DFT results

Within B3LYP-D4/C-PCM with no outer waters, aqueous [AsO(C2H4NO2)2(OH)2]⁻ (trigonal bipyramidal, singlet, ligand bound by 2 amine N; ligand, in any protonation state: glycinate) is found to have a d(As–N_amine) of 2.088 Å, an As–O bond length for the oxo ligand of 1.657 Å and an arsenic–hydroxide bond length of 1.745 Å.